{"formula": "bixbyite In2O3", "sg": "Ia-3", "case": "Mg on In's site next to N on O's site, charge +1, spin 1/2, on the In site with 6 O at a mean 2.19 Å, about C1 symmetry, nucleus: In with 5 O at 2.12 to 2.24 Å and 1 N at 2.29 Å, 2.29 Å from the atom with the most spin", "xc": "DD-PBE0 on HSE06 geometries", "remark": "the isotropic part lacks core polarization", "A_iso(¹¹⁵In) [MHz]": -108, "anisotropic ¹¹⁵In hyperfine interaction constant b (A∥ = a + 2b) [MHz]": 2.74}